DFT results

Q: What does N12-SX give for monoclinic Cs$_3$La$_3$TeS$_5$ in Cm, monoclinic (remark: doubtful: it includes the strain energy of another functional's geometry)?
A: The formation energy referenced to the R-3m phases of CsLaS$_2$ and CsLaTe$_2$ is 16.74 meV per atom.